DFT results

We ran r2SCAN on r2SCAN+rVV10 geometries on an O atom (in a molecule with no bond to the surface; bonded to C and P; one of 3 alike) of intact adsorbed PO(OMe)3 on α-cristobalite SiO2(101) slab with single (Q3) silanols at a coverage of 4.9 nm⁻² (coverage 0.61 per nm²) and found that its ground-state partial charge on O from Bader analysis is -1.35 e, its net Bader charge of the core-ionized oxygen atom, core-hole charge included is -0.76 e and its increase in the adsorbate's Bader electron population with the core hole (an overestimate of the charge transfer) is 0.06. We ran r2SCAN molecular dynamics on one impact of a neutral 5 eV O atom on structurally reorganized variant of NH2- and NH-bearing amorphous Si3N4 (incident along the normal, aimed at a point 0.1 Å from the highest Si atom, on a line that passes 0.60 Å from H 0.7 Å above the top and 0.66 Å from N at the top, slab at 0 K, at the moment of the greatest force on the projectile) (remark: one trajectory, not a mean; a learned potential made the glass) and found that its force experienced by the projectile is 20.1 eV/Å, its separation between the projectile and its nearest H neighbour is 0.78 angstrom and its depth z of the projectile (z = 0 at the topmost host atom, z > 0 below) is 0.27 angstrom. When osmium impurity atoms dissolved in Ir (Fm-3m, cubic) is calculated with RPBE on r2SCAN geometries (remark: the same calculation in r2SCAN missed its lab check on differences between solutes), the equilibrium vacancy-mechanism diffusion activation energy Q, measured from its lowest-energy site is 4.48 eV. We ran r2SCAN on B trapped at a vacancy of C in V2AlC (P63/mmc) (B next to 6 V) (remark: not checked against measurements) and found that its binding energy of interstitial boron to the vacancy excluding ZPE (positive for attraction) is 3.72 eV and its interstitial B–vacancy binding energy including zero-point energy (positive = attractive) is 3.68 eV.